r2SCAN meta-GGA run on monoclinic SnGeTe2 in Pm, #6 (remark: doubtful: it includes the strain energy of another functional's geometry) finished: formation energy referenced to the P3m1 phases of GeTe and SnTe = 8.072 meV per atom